Calculated properties

PBEsol run on Sn4Pd, (110) film, about 8 Å thick, with Pb for the outermost Sn finished: work function = 4.0 eV
LDA run on dhcp silver, (0001)-oriented surface, 4.7 Å film finished: surface energy = 1.2 J/m² [experimental value: Ag (Fm-3m): mean surface energy 1.13 J/m² (solid-vapor)]
PET-OMat-S (machine-learned potential) run on Co6TiSi3Ge3 in #156 finished: volume = 12 Å³ per atom
PBEsol run on Zn2SiGeN4 in Pc finished: hole mass (harmonic mean over directions) = 1.062 m_e, energy of mixing from ZnGeN2 and ZnSiN2 in the Pna21 structure = 2.417 meV/atom
PBEsol run on Ca2Si2As3Br3 in #8, (010)-oriented surface, 8.2 Å film finished: electron affinity = 4.3 eV
PBEsol run on Nb2Ta2C3 in #8 finished: lattice constant a = 5.387 Å, lattice constant b = 3.110 Å, lattice constant c = 10.33 Å, density = 11.38 g/cm³, mean distance to the nearest neighbour = 2.182 Å, mean distance from Nb to its 3 nearest neighbours = 2.183 Å
PBE run on gallium antimonide, (110) film, about 11 Å thick, with P for the outermost Sb (remark: doubtful: the gap is so narrow that the bands may be crossed or inverted) finished: computed band gap = 0.1 eV
PBE run on CSi3 in #42, (100)-oriented surface, 10.2 Å film finished: electron affinity = 4.4 eV